non-crystalline In–Ga–Zn oxide with [In]:[Ga]:[Zn] = 3:2:1, In atom (bonded to 5 O; to 6 O without the defect; 2.85 Å from the defect) at interstitial H (charge +1; as a hydroxyl; nearest metals Zn at 2.4 Å, Ga at 2.5 Å, In at 2.6 Å, In at 2.9 Å and Ga at 3.0 Å) / HSE06 on r2SCAN geometries (remark: such values missed their lab check, which had only other elements; a learned potential made the glass) / quadrupole coupling C_Q of ¹¹⁵In: 200 MHz
InGaZnO4 [P2/m], N on O's site, Ga and Zn ordered in rows, charge +1, spin 1, on the O site with 2 Ga and 2 Zn at a mean 1.99 Å, about Cs symmetry, nucleus: N with 1 Ga at 1.95 Å and 2 Zn at 2.04 to 2.05 Å, part of the defect and with the most spin / HSE06 (remark: this charge is never the stable one) / principal ¹⁴N hyperfine value (smallest in size): -19.3 MHz / principal ¹⁴N hyperfine value (middle in size): 29.2 MHz / principal ¹⁴N hyperfine value (largest in size): 43.4 MHz / core-polarization part of the isotropic ¹⁴N hyperfine coupling: -37.7 MHz
gas-phase reaction (CH3)3CNH2 → CH3C(CH3)NH2 + CH3 / a collision-limit estimate on CCSD(T)//PBE0-D3(BJ) with Lindemann falloff (remark: not checked against measurements) / log10 of an upper bound on the rate constant in s⁻¹ (300 °C, in 100 Pa of N2): -11.8
non-crystalline In–Ga–Zn oxide with [In]:[Ga]:[Zn] = 5:1:6, Zn atom (bonded to 4 O; 2.85 Å from the defect) at interstitial H (charge -1; as a hydroxyl; nearest metals Zn at 2.3 Å, Zn at 2.4 Å, Zn at 2.8 Å, Zn at 2.8 Å and In at 2.8 Å) / r2SCAN (remark: such values missed their lab check; a learned potential made the glass; it may ionize in a larger cell; metals trap two of the electrons, and in HSE06 such forms are almost never as stable as charge +1; includes a lasting rearrangement of the glass) / quadrupole coupling C_Q of ⁶⁷Zn: -20.0 MHz / field-gradient asymmetry η: 0.70